DFT results

* LaPt3Si in P4mm, #99: Ziman's formula (on r2SCAN's electron-phonon coupling, with PBEsol's spin-orbit correction) phonon-limited TCR at 300 K (r2SCAN, including any SOC correction) 0.355 % per K
* KSnO2 in P-1, #2: Boltzmann equation in r2SCAN+rVV10 off-diagonal share of the lattice thermal conductivity at 300 K from r2SCAN Boltzmann transport 9.26 %, max/min LTC anisotropy at 300 K (DFT-r2SCAN + BTE) 3.26, smallest principal value of the lattice thermal conductivity tensor at 300 K from the Boltzmann transport equation with r²SCAN 1.29 W/m-K, mean phonon Γ/ω at 300 K (r2SCAN BTE) 2.65 %, direction-averaged lattice thermal conductivity κL at 300 K from dispersion-corrected r2SCAN 2.39 W/m-K
* Ga4V2O9 in C2/c, #15: Boltzmann equation in r2SCAN+U (remark: without scattering by spins) κL,max/κL,min at 300 K from the r²SCAN+U phonon BTE 1.26, r2SCAN+U BTE phonon thermal conductivity κph in the direction of poorest heat conduction at 300 K 7.52 W/m-K, isotropically averaged lattice contribution to the thermal conductivity at 300 K (DFT+U, r2SCAN functional) 8.50 W/m-K
* chalcopyrite copper aluminum disulfide: Boltzmann equation in r2SCAN off-diagonal share of the lattice thermal conductivity at 300 K from r2SCAN Boltzmann transport 1.81 %, max/min LTC anisotropy at 300 K (DFT-r2SCAN + BTE) 1.03, smallest principal value of the lattice thermal conductivity tensor at 300 K from the Boltzmann transport equation with r²SCAN 6.90 W/m-K, average frequency-normalised phonon broadening at 300 K at the r2SCAN level 2.4 %, average κL (r2SCAN, 300 K) 7.05 W/m-K